First-principles data

crystal & space group & system & method & remark & result & measured \\
\hline
rock-salt ScN & Fm-3m & (001) surface, 9.0 Å film & GGA-PBEsol & - & workfunction 3.30 eV & - \\
Mg$_2$Cu$_3$Ag & R-3m, #166 & - & LDA & - & ΔH$_f$ -0.12 eV per atom & - \\
SnSb & - & (100)-oriented film, thickness of about 15 Å, with substitution of the outermost Sn by Ge & WC & - & computed E$_{gap}$ 0.00 eV & - \\
WSiC$_2$ & R3m, #160 & silicon-site boron (BSi), 1 of 7 replaced & r²SCAN & - & a 3.082 Å; c 16.56 Å; average distance from the impurity site to the 4 nearest atoms 1.720 Å; ΔV/V (per-atom volumes) -2.260 % & - \\
HfO$_2$ & Pca2$_1$, #29 & hafnium-site zirconium (ZrHf), 12.5% Zr substitution & HSE06@PBE & - & computed max. energy gap near E$_F$ 6.154 eV; computed gap between the highest occupied and lowest unoccupied levels 6.154 eV & undoped HfO2 (phase not stated): band gap = 5.8 eV (approximate value) \\
ScZnInO4 & R3m & - & SevenNet-l3i5+D3(BJ) (machine-learned potential) & - & lowest ω$_{opt}$(Γ) (< 0 if imaginary) 77.51 cm^-1 & - \\
TiSi & Cmmm & (010) surface, 8.1 Å film & GGA-PBE & - & workfunction 3.60 eV & - \\
In$_2$AlN$_2$As & Cm, #8 & - & MS2 & doubtful: it includes the strain energy of another functional's geometry & ΔH$_f$ -0.20 eV per atom & - \\